Within HSE06 ΔSCF on r2SCAN geometries, the O atom (of those within 4 Å) whose 1s level changes most at an O vacancy (charge +2) in a-InGaZnO4 (cooling rate 3 K/ps) (remark: not checked against measurements; a learned potential made the glass; without the cell's charged background, about 0.2 eV higher per unit of positive charge; some sites aren't minima in HSE06; some sites include a lasting rearrangement of the glass) is found to have a mean O 1s binding energy of the 3 sites bound to 1 In, 1 Ga and 1 Zn minus that of all O atoms in the defect-free film of -0.08 eV and a mean O 1s binding energy of the 3 sites bound to 1 In, 1 Ga and 2 Zn minus that of all O atoms in the defect-free film of 0.45 eV.

the gas-phase ion-pair formation e⁻ + SiF4(NMe3) → SiF4⁻ + NMe3⁺ + e⁻ was studied in ωB97M-V//ωB97X-D3(BJ) (remark: not checked against measurements), where its thermochemical onset at 0 K equals 8.62 eV.

The complex formed by the C self-interstitial and H at an interstitial site in C (carbon) in Fd-3m (charge +1, Cs symmetry, local vibrational mode: the highest of 6 found about its light atoms, mainly a stretch of C-H) was studied in r2SCAN meta-GGA, where its wave number within the harmonic approximation equals 3797 cm⁻¹, its harmonic LVM frequency ω after D-for-H substitution at the defect equals 2772 cm⁻¹ and its harmonic wavenumber ν̃ with the defect's carbon-12 atom replaced by carbon-13 equals 3788 cm⁻¹.

Within HSE06 on r2SCAN+rVV10 geometries, wurtzite AlN with Zn on 8.33% of the cation sites and Zr on 8.33% of the cation sites ((0001) film at -2% biaxial strain, one quasi-random Al40Zn4Zr4N48 cell) (remark: this method missed its lab check) is found to have a theoretical band gap (counting any defect levels) of 3.57 eV.